Relaxed structures from a DFT study of these cases:
- O on N's site with added H near the interface of Si3N4 on the polar faces of GaN
- O on N's site near the interface of Si3N4 on the polar faces of GaN

They can include metastable forms and reference structures, such as a clean host or a free molecule. Learned potentials proposed many of the starting structures, and made any amorphous part.

A periodic cell (Ga75H22N145OSi50, charge +2), relaxed in r2SCAN:
293
Lattice="11.4786 0 0 -0.4415 11.4701 0 -0.2932 -0.2245 23.9293" pbc="T T T"
H 7.21 10.294 0.022
N 10.156 1.227 0.441
N 0.028 6.618 0.543
N 9.182 4.396 0.688
N 6.989 1.96 0.81
N 3.836 2.704 0.84
N 0.759 3.557 0.838
N 6.128 4.972 0.765
N 2.163 8.846 0.826
N 10.53 9.625 0.78
N 4.299 11.087 0.779
N 1.68 0.424 0.86
N 3.056 5.761 0.872
N 8.295 7.344 0.924
N 5.262 8.069 0.886
N 7.406 10.396 1.008
Ga 8.737 2.491 1.236
Ga 0.394 1.673 1.347
Ga 1.78 7.014 1.341
Ga 10.127 7.823 1.321
Ga 9.219 10.969 1.288
Ga 6.52 0.267 1.44
Ga 3.373 0.894 1.444
Ga 5.685 3.165 1.399
Ga 10.948 4.864 1.411
Ga 7.84 5.548 1.45
Ga 4.753 6.252 1.399
Ga 0.835 10.169 1.368
Ga 2.578 4.07 1.457
Ga 6.994 8.607 1.547
Ga 3.918 9.332 1.47
N 0.349 1.729 3.341
N 8.791 2.491 3.271
N 10.963 4.816 3.342
N 1.688 7.065 3.339
N 10.095 7.824 3.301
N 9.206 10.932 3.285
N 6.523 0.187 3.403
N 3.466 0.934 3.408
N 5.646 3.248 3.371
N 2.565 3.984 3.409
N 7.868 5.534 3.38
N 4.812 6.307 3.38
N 3.912 9.355 3.397
N 0.805 10.102 3.364
N 6.998 8.603 3.461
Ga 7.007 1.986 3.943
Ga 10.503 9.63 3.916
Ga 1.674 0.438 3.957
Ga 10.084 1.226 3.977
Ga 3.896 2.719 4.019
Ga 0.8 3.495 3.986
Ga 9.204 4.251 3.966
Ga 6.094 5.016 4.004
Ga 3.025 5.787 3.958
Ga -0.054 6.585 3.986
Ga 8.337 7.318 3.99
Ga 5.224 8.071 4.04
Ga 2.132 8.833 3.97
Ga 7.445 10.421 3.989
Ga 4.336 11.146 4.045
N 7.003 1.975 5.929
N 9.208 4.259 5.929
N 3.024 5.78 5.938
N 2.147 8.829 5.925
N 10.483 9.614 5.904
N 1.671 0.414 5.971
N 10.093 1.209 5.962
N 3.893 2.72 5.985
N 0.806 3.49 5.96
N 6.108 5.019 5.956
N -0.07 6.568 5.967
N 8.328 7.327 5.962
N 5.222 8.085 5.985
N 7.444 10.409 5.955
N 4.329 11.15 6.005
Ga 0.786 10.064 6.447
Ga 7.873 5.528 6.542
Ga 10.085 7.846 6.492
Ga 6.548 0.203 6.591
Ga 3.429 0.948 6.607
Ga 0.379 1.71 6.608
Ga 8.755 2.478 6.575
Ga 5.67 3.23 6.573
Ga 2.576 4.007 6.589
Ga 10.969 4.765 6.565
Ga 4.782 6.288 6.582
Ga 1.724 7.055 6.563
Ga 6.991 8.624 6.554
Ga 3.893 9.359 6.592
Ga 9.2 10.905 6.59
N 8.759 2.491 8.536
N 5.683 3.243 8.533
N 10.967 4.812 8.527
N 7.89 5.569 8.487
N 4.793 6.29 8.537
N 1.719 7.049 8.515
O 10.11 7.911 8.539
N 7.009 8.635 8.507
N 3.888 9.357 8.543
N 0.775 9.901 8.462
H 1.242 10.803 8.484
N 6.534 0.192 8.563
N 3.435 0.973 8.595
N 0.375 1.762 8.615
N 2.576 4.008 8.563
N 9.219 10.903 8.566
Ga 9.191 4.293 9.133
Ga -0.009 6.558 9.148
Ga 8.262 7.334 9.13
Ga 5.236 8.082 9.136
Ga 10.069 1.237 9.219
Ga 6.992 1.975 9.193
Ga 3.943 2.792 9.227
Ga 6.131 5.021 9.157
Ga 3.035 5.781 9.2
Ga 2.188 8.77 9.235
Ga 7.432 10.406 9.197
Ga 4.315 11.133 9.202
Ga 0.814 3.583 9.251
Ga 10.535 9.766 9.342
Ga 1.79 0.895 9.53
N 9.198 4.349 11.048
N -0.063 6.654 11.039
N 8.363 7.392 11.016
N 6.147 4.994 11.103
N 3.007 5.808 11.14
N 5.251 8.054 11.067
N 4.27 11.102 11.132
N 10.059 1.249 11.15
N 6.991 1.968 11.154
N 3.9 2.76 11.18
N 0.822 3.541 11.249
N 2.152 8.839 11.172
N 7.433 10.403 11.158
N 10.566 9.758 11.309
N 1.714 0.478 11.36
Ga 6.48 0.166 11.732
Ga 8.761 2.578 11.71
Ga 10.949 4.883 11.672
Ga 7.874 5.63 11.726
Ga 4.802 6.259 11.713
Ga 10.096 7.907 11.744
Ga 6.999 8.597 11.709
Ga 5.677 3.229 11.798
Ga 1.682 7.053 11.829
Ga 3.944 9.286 11.773
Ga 3.531 0.98 11.947
Ga 0.3 1.758 11.936
Ga 2.61 4.065 11.947
Ga 9.11 11.018 11.916
Ga 0.948 10.097 12.043
H 3.727 1.129 13.504
H 0.16 1.522 13.451
N 6.116 0.016 13.557
N 8.955 2.96 13.551
N 10.801 5.212 13.587
N 8.094 5.787 13.627
N 5.022 6.107 13.599
N 10.005 7.834 13.625
N 6.991 8.284 13.584
N 1.405 7.136 13.733
N 4.067 8.689 13.739
N 2.961 4.283 13.803
N 9.044 -0.011 13.932
N 5.594 3.14 13.871
N 1.572 9.822 13.949
H -0.007 4.546 14.015
H 6.565 3.396 14.093
Si 9.156 4.581 14.092
H 4.271 9.621 14.136
Si 8.408 7.431 14.158
Si 5.505 7.613 14.202
Si -0.212 6.847 14.277
Si 4.566 4.656 14.369
H 0.461 2.663 14.472
Si 2.393 8.337 14.489
H 9.342 10.969 14.497
Si 5.631 1.34 14.611
Si 6.974 11.173 14.628
Si 8.854 1.724 14.721
N 0.558 3.42 15.15
N 7.284 1.374 15.291
Si 2.184 3.913 15.279
Si 0.9 10.604 15.254
N 1.531 0.811 15.497
N 10.676 10.648 15.672
N 3.38 2.742 15.845
N 9.21 4.331 15.753
N 4.671 0.463 15.907
N 10.117 1.842 15.904
N 5.702 7.651 15.905
N 8.477 7.863 15.855
N 6.598 10.171 15.927
N -0.381 6.793 16.015
N 4.719 4.836 16.092
Si 10.625 3.466 16.183
N 2.813 8.043 16.164
Si -0.091 0.805 16.291
Si 3.03 1.181 16.281
H 9.039 5.11 16.376
N 1.962 5.264 16.397
Si 7.046 8.587 16.452
Si 9.81 7.584 16.906
Si 4.383 7.927 16.906
N 1.294 10.022 16.884
Si 5.281 10.863 16.93
Si 4.548 3.343 16.99
H 6.447 2.076 17.086
Si 3.454 5.395 17.211
Si 0.509 5.754 17.161
Si -0.36 10.193 17.297
N 4.252 9.577 17.527
N 11.084 4.212 17.619
Si 2.516 9.169 17.608
N 5.704 2.363 17.727
H 6.816 6.038 17.84
N 2.596 1.352 17.924
N 10.307 8.914 17.941
N -0.136 0.312 18.002
N 9.401 6.429 18.088
N 4.071 6.7 18.104
N 6.859 0.117 18.176
N 3.499 4.001 18.198
N 7.091 8.763 18.158
H 2.06 0.607 18.343
N 0.609 6.749 18.59
H 8.737 2.139 18.68
Si 7.93 5.984 18.799
Si 2.677 2.728 18.939
Si 7.378 10.358 18.888
N 9.653 2.202 19.116
Si 10.068 3.882 19.06
Si 5.916 1.27 19.161
N 8.362 4.42 19.341
N 2.112 8.849 19.335
Si 10.368 0.68 19.419
Si 10.571 6.508 19.377
N 8.986 10.668 19.503
Si 10.115 9.292 19.649
Si 6.507 8.119 19.725
Si 4.283 6.273 19.833
Si 1.611 7.266 19.945
N 4.982 -0.076 19.955
N 1.306 3.023 19.968
N 3.825 2.291 20.114
N 10.937 4.975 20.081
N 5.432 4.896 20.173
N 2.571 5.857 20.273
N 7.503 6.854 20.252
N 9.902 7.766 20.32
N 4.899 7.919 20.277
N 6.647 9.748 20.323
N 6.408 2.466 20.377
Si 7.12 4.032 20.44
N 2.147 0.315 20.505
Si 1.135 4.65 20.615
N -0.023 9.883 20.603
Si 1.721 10.061 20.586
Si 3.78 0.733 20.795
Si 4.901 3.361 20.758
Si 4.785 9.727 20.807
N 10.993 0.932 21.134
Si 1.134 1.592 21.054
H -0.384 10.695 21.12
Si 8.697 7.368 21.474
H 0.167 8.228 21.526
N 0.708 7.364 21.566
N 3.14 9.869 21.68
Si 7.265 10.088 21.922
N 8.365 0.281 22.143
N 7.364 4.297 22.18
N 0.781 4.823 22.326
N 8.21 8.741 22.332
N 4.515 3.631 22.416
N 9.548 6.021 22.367
N 5.534 10.14 22.412
H 7.558 0.83 22.462
N 4.079 0.933 22.474
Si 9.804 1.256 22.486
N 1.675 2.29 22.543
N 10.121 3.029 22.522
H 5.493 6.119 22.572
Si -0.162 6.229 22.64
Si 8.97 4.391 22.835
Si 5.785 4.718 22.939
Si 3.428 2.399 23.043
Si 0.381 3.345 23.04
Si 4.052 10.821 22.954
H 1.926 8.622 23.732
H 10.164 9.383 23.687
H 7.942 7.273 23.841
H 5.012 7.898 23.795

A periodic cell (Ga75H22N145OSi50, charge +2), relaxed in r2SCAN:
293
Lattice="11.4786 0 0 -0.4415 11.4701 0 -0.2932 -0.2245 23.9293" pbc="T T T"
H 7.242 10.3 0.025
N 10.159 1.229 0.445
N 0.031 6.624 0.549
N 9.183 4.398 0.686
N 6.992 1.964 0.805
N 3.84 2.709 0.836
N 0.761 3.56 0.835
N 6.132 4.978 0.76
N 2.166 8.853 0.83
N 10.537 9.632 0.781
N 4.302 11.09 0.781
N 1.685 0.43 0.852
N 3.057 5.772 0.893
N 8.302 7.351 0.929
N 5.266 8.079 0.887
N 7.417 10.402 1.015
Ga 8.74 2.493 1.235
Ga 0.399 1.676 1.347
Ga 10.131 7.835 1.33
Ga 9.231 10.972 1.303
Ga 6.526 0.27 1.437
Ga 3.376 0.898 1.443
Ga 5.689 3.17 1.394
Ga 2.579 4.071 1.449
Ga 10.948 4.867 1.404
Ga 7.845 5.554 1.448
Ga 4.762 6.261 1.393
Ga 1.78 7.027 1.351
Ga 0.839 10.179 1.37
Ga 6.998 8.614 1.55
Ga 3.919 9.337 1.477
N 0.353 1.734 3.337
N 8.796 2.496 3.268
N 10.965 4.821 3.334
N 10.101 7.844 3.313
N 9.221 10.931 3.299
N 6.533 0.191 3.4
N 3.474 0.941 3.404
N 5.653 3.256 3.365
N 2.569 3.986 3.4
N 7.876 5.543 3.378
N 4.826 6.315 3.375
N 1.692 7.084 3.362
N 3.911 9.36 3.405
N 0.811 10.119 3.361
N 7.002 8.61 3.464
Ga 7.012 1.991 3.939
Ga 3.041 5.787 3.923
Ga 1.682 0.449 3.966
Ga 10.09 1.231 3.979
Ga 3.904 2.724 4.012
Ga 0.802 3.499 3.978
Ga 9.207 4.255 3.963
Ga 6.104 5.021 4.002
Ga -0.061 6.587 3.974
Ga 8.342 7.327 3.992
Ga 5.228 8.081 4.04
Ga 2.127 8.867 3.991
Ga 10.529 9.646 3.955
Ga 7.456 10.427 3.992
Ga 4.346 11.154 4.042
N 7.005 1.982 5.923
N 0.809 3.501 5.948
N 9.212 4.263 5.927
N 3.05 5.772 5.918
N 1.688 0.448 5.959
N 10.094 1.212 5.957
N 3.903 2.733 5.974
N 6.117 5.027 5.955
N -0.072 6.564 5.957
N 8.34 7.336 5.965
N 5.227 8.094 5.987
N 2.133 8.861 5.963
N 10.533 9.633 5.954
N 7.459 10.411 5.956
N 4.343 11.152 5.997
Ga 1.743 7.035 6.42
Ga 7.883 5.534 6.543
Ga 10.095 7.861 6.497
Ga 6.561 0.208 6.585
Ga 3.45 0.959 6.607
Ga 0.377 1.722 6.61
Ga 8.758 2.479 6.571
Ga 5.673 3.236 6.576
Ga 2.577 4.003 6.572
Ga 10.97 4.76 6.567
Ga 4.799 6.298 6.571
Ga 6.999 8.632 6.558
Ga 3.899 9.37 6.597
Ga 0.819 10.152 6.598
Ga 9.213 10.907 6.602
H 1.035 7.997 8.115
N 8.753 2.487 8.53
N 5.66 3.244 8.534
N 2.556 4.048 8.544
N 10.968 4.769 8.528
N 7.882 5.566 8.489
N 4.78 6.312 8.531
N 1.58 7.197 8.47
O 10.107 7.88 8.544
N 7.008 8.636 8.51
N 3.915 9.376 8.548
N 6.559 0.199 8.553
N 3.443 0.973 8.571
N 0.385 1.724 8.591
N 0.826 10.119 8.601
N 9.225 10.889 8.574
Ga 9.182 4.277 9.135
Ga 8.256 7.333 9.135
Ga 10.079 1.233 9.201
Ga 6.988 1.984 9.189
Ga 3.897 2.754 9.215
Ga 6.125 5.012 9.157
Ga 3.089 5.752 9.22
Ga -0.094 6.491 9.196
Ga 5.242 8.1 9.151
Ga 7.444 10.408 9.202
Ga 4.341 11.172 9.181
Ga 1.711 0.464 9.286
Ga 0.826 3.5 9.251
Ga 2.233 8.993 9.348
Ga 10.572 9.783 9.363
N 9.195 4.346 11.05
N 8.358 7.386 11.02
N 10.059 1.244 11.136
N 6.136 4.998 11.101
N 2.991 5.826 11.125
N -0.07 6.64 11.063
N 5.249 8.061 11.079
N 4.278 11.106 11.112
N 6.989 1.974 11.151
N 3.889 2.772 11.162
N 0.823 3.532 11.237
N 2.167 8.849 11.234
N 7.43 10.403 11.162
N 1.711 0.426 11.255
N 10.557 9.749 11.334
Ga 6.476 0.174 11.727
Ga 8.768 2.568 11.708
Ga 10.95 4.854 11.687
Ga 7.869 5.625 11.728
Ga 4.801 6.268 11.717
Ga 7.003 8.599 11.716
Ga 5.662 3.224 11.787
Ga 1.672 7.062 11.84
Ga 10.086 7.907 11.757
Ga 3.967 9.31 11.813
Ga 3.481 0.975 11.871
Ga 0.346 1.71 11.86
Ga 2.598 4.052 11.937
Ga 9.11 11.02 11.914
Ga 0.941 10.125 12.069
H 3.687 1.106 13.438
H 0.216 1.503 13.391
N 6.106 0.009 13.552
N 8.951 2.953 13.551
N 10.795 5.202 13.595
N 8.085 5.779 13.631
N 5.008 6.108 13.599
N 9.999 7.822 13.635
N 6.988 8.277 13.59
N 1.401 7.13 13.74
N 2.951 4.285 13.793
N 4.068 8.693 13.76
N 9.037 -0.014 13.933
N 5.582 3.135 13.862
H -0.018 4.534 14.028
N 1.565 9.816 13.968
H 6.554 3.389 14.082
Si 9.149 4.574 14.095
Si 8.402 7.421 14.165
Si 5.502 7.61 14.209
H 4.27 9.618 14.174
Si -0.216 6.837 14.283
Si 4.557 4.65 14.363
H 0.453 2.652 14.463
Si 2.386 8.335 14.499
H 9.334 10.964 14.497
Si 5.622 1.335 14.604
Si 6.966 11.169 14.625
Si 8.848 1.718 14.72
N 0.551 3.407 15.144
N 7.273 1.371 15.285
Si 2.176 3.907 15.27
Si 0.893 10.6 15.267
N 1.521 0.806 15.505
N 10.669 10.642 15.682
N 3.374 2.739 15.837
N 9.204 4.325 15.756
N 4.664 0.459 15.902
N 10.107 1.836 15.908
N 5.699 7.644 15.911
N 8.472 7.857 15.861
N 6.591 10.167 15.925
N -0.385 6.788 16.02
N 4.712 4.833 16.086
Si 10.619 3.459 16.183
N 2.807 8.037 16.172
Si -0.1 0.801 16.295
Si 3.023 1.178 16.278
H 9.035 5.105 16.378
N 1.955 5.257 16.393
Si 7.042 8.584 16.455
Si 9.807 7.581 16.911
Si 4.379 7.923 16.91
N 1.289 10.021 16.897
Si 5.276 10.861 16.928
Si 4.542 3.339 16.984
H 6.44 2.071 17.081
Si 3.448 5.391 17.206
Si 0.505 5.748 17.163
Si -0.365 10.191 17.307
N 4.248 9.574 17.528
N 11.081 4.205 17.619
Si 2.512 9.165 17.614
N 5.697 2.359 17.723
H 6.814 6.039 17.842
N 2.595 1.35 17.923
N 10.303 8.91 17.947
N -0.14 0.311 18.009
N 9.4 6.426 18.092
N 4.066 6.694 18.105
N 6.856 0.114 18.175
N 3.495 3.997 18.194
N 7.088 8.762 18.16
H 2.058 0.605 18.34
N 0.608 6.744 18.593
H 8.733 2.136 18.684
Si 7.928 5.983 18.801
Si 2.673 2.725 18.937
Si 7.375 10.356 18.889
N 9.648 2.199 19.122
Si 10.066 3.879 19.06
Si 5.912 1.267 19.158
N 8.36 4.418 19.34
N 2.11 8.845 19.341
Si 10.364 0.678 19.424
Si 10.569 6.505 19.379
N 8.982 10.666 19.508
Si 6.505 8.117 19.727
Si 10.112 9.29 19.655
Si 4.281 6.269 19.832
Si 1.61 7.262 19.948
N 4.98 -0.078 19.954
N 1.303 3.021 19.968
N 3.821 2.289 20.115
N 10.934 4.971 20.083
N 5.431 4.894 20.171
N 2.569 5.853 20.276
N 7.501 6.853 20.254
N 9.901 7.763 20.325
N 4.897 7.916 20.277
N 6.644 9.746 20.324
N 6.405 2.464 20.374
Si 7.119 4.028 20.438
N 2.145 0.312 20.506
Si 1.132 4.647 20.616
N -0.026 9.881 20.607
Si 1.719 10.058 20.59
Si 3.778 0.731 20.795
Si 4.899 3.359 20.756
Si 4.783 9.726 20.809
N 10.992 0.929 21.138
Si 1.133 1.59 21.054
H -0.385 10.695 21.123
Si 8.695 7.366 21.477
H 0.168 8.228 21.528
N 0.708 7.363 21.569
N 3.138 9.868 21.684
Si 7.263 10.087 21.922
N 8.365 0.279 22.148
N 7.365 4.296 22.177
N 0.78 4.824 22.328
N 8.207 8.738 22.335
N 4.516 3.632 22.415
N 9.549 6.021 22.371
N 5.533 10.138 22.413
H 7.558 0.827 22.471
N 4.08 0.933 22.473
Si 9.804 1.253 22.49
N 1.675 2.291 22.541
N 10.121 3.028 22.522
H 5.494 6.121 22.567
Si -0.161 6.231 22.644
Si 8.97 4.39 22.833
Si 5.787 4.72 22.934
Si 3.429 2.399 23.04
Si 0.381 3.344 23.038
Si 4.052 10.821 22.955
H 1.929 8.626 23.736
H 10.168 9.39 23.689
H 7.953 7.286 23.847
H 5.017 7.915 23.797

A periodic cell (Ga75H22N145OSi50, charge +1, net moment 1 μB), relaxed in r2SCAN:
293
Lattice="11.4786 0 0 -0.4415 11.4701 0 -0.2932 -0.2245 23.9293" pbc="T T T"
H 7.18 10.29 0.009
N 10.157 1.227 0.42
N 0.033 6.617 0.526
N 9.182 4.396 0.679
N 6.989 1.96 0.791
N 3.838 2.71 0.827
N 0.76 3.563 0.825
N 6.13 4.972 0.756
N 3.065 5.758 0.846
N 2.163 8.851 0.842
N 10.541 9.627 0.792
N 4.305 11.087 0.767
N 1.68 0.422 0.916
N 8.293 7.342 0.908
N 5.268 8.063 0.871
N 7.401 10.394 0.99
Ga 8.733 2.495 1.237
Ga 0.381 1.689 1.333
Ga 1.785 7.003 1.324
Ga 10.125 7.813 1.302
Ga 9.211 10.974 1.265
Ga 6.527 0.271 1.44
Ga 3.396 0.902 1.428
Ga 5.69 3.167 1.397
Ga 10.945 4.865 1.407
Ga 7.841 5.548 1.448
Ga 4.755 6.25 1.399
Ga 0.837 10.166 1.401
Ga 2.581 4.073 1.453
Ga 6.997 8.605 1.544
Ga 3.936 9.331 1.453
N 0.329 1.763 3.31
N 8.789 2.499 3.262
N 10.961 4.826 3.332
N 1.691 7.05 3.315
N 10.094 7.815 3.276
N 9.195 10.948 3.255
N 6.529 0.194 3.396
N 3.502 0.954 3.379
N 5.654 3.257 3.362
N 2.567 3.987 3.4
N 7.87 5.538 3.372
N 4.813 6.31 3.376
N 3.938 9.359 3.375
N 7.006 8.606 3.453
N 0.811 10.111 3.455
Ga 1.698 0.531 3.872
Ga 2.191 8.787 3.926
Ga 10.442 9.619 3.872
Ga 10.079 1.235 3.979
Ga 7.009 1.994 3.953
Ga 3.91 2.735 4.025
Ga 0.796 3.516 3.994
Ga 9.206 4.257 3.973
Ga 6.1 5.021 4.013
Ga 3.03 5.782 3.973
Ga -0.052 6.587 3.99
Ga 8.338 7.315 3.998
Ga 5.24 8.07 4.047
Ga 7.443 10.426 3.996
Ga 4.347 11.152 4.046
N 1.697 0.498 5.892
N 7.005 1.981 5.929
N 9.214 4.265 5.93
N 3.021 5.796 5.944
N 2.171 8.831 5.903
N 10.477 9.622 5.881
Ga 0.82 10.141 5.907
N 10.094 1.21 5.951
N 3.9 2.734 5.979
N 0.807 3.501 5.955
N 6.112 5.027 5.958
N -0.061 6.575 5.957
N 8.339 7.334 5.958
N 5.226 8.092 5.986
N 7.454 10.411 5.955
N 4.337 11.153 5.994
Ga 10.099 7.85 6.526
Ga 6.557 0.207 6.599
Ga 3.449 0.959 6.625
Ga 0.371 1.724 6.627
Ga 8.759 2.483 6.584
Ga 5.672 3.237 6.592
Ga 2.576 4.014 6.601
Ga 10.974 4.773 6.585
Ga 7.879 5.535 6.557
Ga 4.784 6.294 6.596
Ga 1.716 7.072 6.586
Ga 6.999 8.626 6.569
Ga 3.904 9.371 6.613
Ga 9.207 10.912 6.613
H 0.706 10.197 7.885
N 8.759 2.491 8.539
N 5.666 3.235 8.544
N 10.986 4.796 8.54
N 7.884 5.561 8.497
N 4.788 6.291 8.546
N 1.713 7.101 8.531
O 10.105 7.894 8.54
N 7.001 8.631 8.517
N 6.54 0.19 8.563
N 3.435 0.963 8.585
N 0.391 1.718 8.607
N 2.574 4.017 8.563
N 3.882 9.356 8.553
N 9.217 10.892 8.579
N 0.8 10.145 8.894
Ga 9.202 4.291 9.139
Ga 8.265 7.329 9.141
Ga 10.082 1.232 9.217
Ga 6.99 1.976 9.197
Ga 3.902 2.753 9.227
Ga 6.121 5.01 9.164
Ga 3.022 5.791 9.206
Ga -0.009 6.556 9.164
Ga 5.23 8.082 9.151
Ga 7.432 10.403 9.208
Ga 4.314 11.142 9.194
Ga 0.833 3.511 9.255
Ga 2.178 8.821 9.299
Ga 1.728 0.515 9.387
Ga 10.482 9.742 9.453
N 8.358 7.38 11.033
N 9.199 4.341 11.057
N 6.144 4.989 11.109
N 3.004 5.802 11.147
N -0.061 6.645 11.06
N 5.251 8.051 11.083
N 4.271 11.096 11.129
N 10.062 1.237 11.153
N 6.993 1.962 11.161
N 3.901 2.76 11.182
N 0.826 3.529 11.249
N 2.161 8.827 11.231
N 7.433 10.397 11.171
N 1.728 0.451 11.348
N 10.54 9.756 11.413
Ga 6.476 0.158 11.727
Ga 8.77 2.565 11.71
Ga 10.957 4.865 11.67
Ga 7.871 5.618 11.73
Ga 4.799 6.253 11.715
Ga 7.001 8.592 11.72
Ga 5.674 3.223 11.791
Ga 1.683 7.044 11.849
Ga 10.092 7.895 11.769
Ga 3.949 9.287 11.795
Ga 3.513 0.98 11.906
Ga 0.337 1.725 11.9
Ga 2.605 4.052 11.937
Ga 9.104 11.02 11.95
Ga 0.948 10.108 12.078
H 0.158 1.543 13.429
H 3.843 1.153 13.488
N 6.105 -0.022 13.553
N 8.94 2.947 13.56
N 10.796 5.192 13.595
N 8.083 5.769 13.638
N 5.012 6.096 13.606
N 6.989 8.268 13.599
N 10 7.803 13.651
N 2.952 4.268 13.805
N 1.404 7.116 13.759
N 4.068 8.674 13.765
N 5.583 3.135 13.865
N 9.023 -0.01 13.96
H -0.014 4.523 14.014
N 1.584 9.805 13.985
H 6.553 3.377 14.099
Si 9.149 4.566 14.094
Si 8.402 7.409 14.167
Si 5.501 7.598 14.209
H 4.271 9.605 14.163
Si -0.214 6.823 14.287
Si 4.56 4.64 14.362
H 0.446 2.652 14.464
Si 2.391 8.321 14.505
H 9.322 10.965 14.514
Si 5.569 1.313 14.568
Si 6.952 11.171 14.636
Si 8.822 1.716 14.73
N 0.552 3.394 15.162
N 7.239 1.369 15.282
Si 2.177 3.894 15.277
Si 0.899 10.589 15.271
N 1.519 0.798 15.505
N 10.671 10.632 15.684
N 3.373 2.723 15.848
N 9.204 4.32 15.759
N 4.648 0.434 15.908
N 10.093 1.829 15.918
N 5.698 7.633 15.916
N 8.471 7.849 15.867
N 6.586 10.159 15.933
N -0.384 6.776 16.028
N 4.714 4.819 16.09
Si 10.615 3.451 16.185
N 2.807 8.027 16.186
Si -0.106 0.795 16.286
Si 3.019 1.163 16.284
H 9.04 5.106 16.375
N 1.958 5.244 16.404
Si 7.04 8.576 16.452
Si 9.808 7.574 16.91
Si 4.381 7.913 16.915
N 1.292 10.02 16.908
Si 5.269 10.85 16.927
Si 4.543 3.326 16.983
H 6.423 2.041 17.061
Si 3.454 5.38 17.208
Si 0.506 5.738 17.164
Si -0.363 10.187 17.307
N 4.251 9.562 17.541
N 11.077 4.198 17.623
Si 2.514 9.156 17.614
N 5.698 2.342 17.72
H 6.812 6.033 17.842
N 2.589 1.339 17.929
N 10.307 8.904 17.948
N -0.144 0.306 18.006
N 9.399 6.422 18.095
N 4.072 6.682 18.109
N 6.859 0.105 18.175
N 3.501 3.986 18.199
N 7.091 8.752 18.16
H 2.043 0.599 18.343
N 0.609 6.735 18.596
H 8.741 2.129 18.653
Si 7.928 5.978 18.8
Si 2.672 2.718 18.934
Si 7.377 10.346 18.884
N 9.64 2.193 19.124
Si 10.063 3.873 19.059
Si 5.921 1.259 19.151
N 8.357 4.412 19.339
N 2.111 8.836 19.344
Si 10.36 0.673 19.418
Si 10.569 6.499 19.378
N 8.982 10.658 19.508
Si 6.505 8.111 19.724
Si 10.114 9.284 19.652
Si 4.282 6.262 19.831
Si 1.611 7.254 19.946
N 4.98 -0.08 19.952
N 1.298 3.014 19.963
N 3.81 2.288 20.122
N 10.931 4.965 20.082
N 5.433 4.888 20.168
N 2.57 5.845 20.274
N 7.501 6.847 20.254
N 9.904 7.758 20.324
N 4.898 7.91 20.279
N 6.643 9.74 20.32
N 6.401 2.458 20.369
Si 7.116 4.022 20.435
N 2.143 0.305 20.507
Si 1.131 4.641 20.608
N -0.025 9.875 20.609
Si 1.72 10.05 20.588
Si 4.897 3.354 20.75
Si 3.777 0.728 20.79
Si 4.785 9.721 20.802
Si 1.131 1.584 21.048
N 10.99 0.925 21.13
H -0.384 10.693 21.118
Si 8.696 7.363 21.472
H 0.169 8.222 21.523
N 0.71 7.357 21.565
N 3.141 9.864 21.68
Si 7.267 10.085 21.915
N 8.362 0.28 22.135
N 7.363 4.289 22.173
N 0.782 4.818 22.317
N 8.213 8.739 22.327
N 4.516 3.63 22.408
N 9.546 6.016 22.362
N 5.536 10.136 22.405
H 7.557 0.824 22.468
N 4.077 0.93 22.469
Si 9.8 1.255 22.477
N 1.67 2.28 22.539
N 10.12 3.028 22.511
H 5.497 6.114 22.56
Si -0.162 6.222 22.632
Si 8.968 4.387 22.829
Si 5.786 4.715 22.933
Si 4.057 10.82 22.946
Si 3.428 2.4 23.033
Si 0.379 3.343 23.03
H 1.905 8.647 23.746
H 10.215 9.396 23.696
H 7.931 7.271 23.827
H 5.023 7.884 23.779
